| Crystal | System | Method | Hydrogen–chlorine distance for the bond that the reaction forms [Å] | Mayer bond index of the H-Cl bond that the reaction creates |
|---|---|---|---|---|
| transition structure for gas-phase silyl-group transfer between IrCl3 and SiH2Cl2 to form Ir(SiHCl2)Cl2 and HCl | triplet pathway, step 1 of 2 | ωB97X-D3(BJ) | 2.52 | 0.00 |